Simulation summary

Q: What does DFT-r2SCAN give for hafnium zirconium antimonide (Hf2Zr3Sb3) [P6_3/mcm]?
A: The mean Bader basin volume (Hf) is 16.4 Å³, the mean Bader basin volume (Zr) is 19.1 Å³ and the mean Bader basin volume (Sb) is 29.3 Å³.

Q: What does r²SCAN+rVV10 give for C8H12BrN3O3S [P2_1]?
A: The mean Bader basin volume (C) is 7.6 Å³, the mean Bader basin volume (H) is 4.9 Å³, the mean Bader basin volume (O) is 15.7 Å³, the mean Bader basin volume (N) is 13.0 Å³, the mean Bader basin volume (S) is 25.9 Å³ and the mean Bader basin volume (Br) is 40.1 Å³.

Task: estimate the DFT-r2SCAN result for copper sulfide (Cu5S4) [I-42m].
Answer: mean Bader basin volume (Cu) 12.3 Å³ and mean Bader basin volume (S) 21.5 Å³

Q: What does DFT-r2SCAN give for SmTl [P4/mmm]?
A: The mean Bader basin volume (Sm) is 22.1 Å³ and the mean Bader basin volume (Tl) is 34.1 Å³.

Q: What does r²SCAN+rVV10 give for fluorosulfuric acid [P2_12_12_1]?
A: The mean Bader basin volume (H) is 1.3 Å³, the mean Bader basin volume (S) is 3.6 Å³, the mean Bader basin volume (O) is 16.8 Å³ and the mean Bader basin volume (F) is 14.4 Å³.

Task: estimate the r²SCAN+rVV10 result for C9H10Br2O [P-1].
Answer: mean Bader basin volume (C) 9.6 Å³, mean Bader basin volume (H) 6.4 Å³, mean Bader basin volume (O) 12.8 Å³ and mean Bader basin volume (Br) 36.0 Å³

Q: What does DFT-r2SCAN give for strontium silver gold nitride (Sr4AgAuN) [Cmcm]?
A: The mean Bader basin volume (Sr) is 22.0 Å³, the mean Bader basin volume (Ag) is 51.0 Å³, the mean Bader basin volume (Au) is 51.0 Å³ and the mean Bader basin volume (N) is 20.5 Å³.

Task: estimate the DFT-r2SCAN result for Sr2Rh3Pt intermetallic [R-3m].
Answer: mean Bader basin volume (Sr) 16.5 Å³, mean Bader basin volume (Rh) 19.8 Å³ and mean Bader basin volume (Pt) 22.3 Å³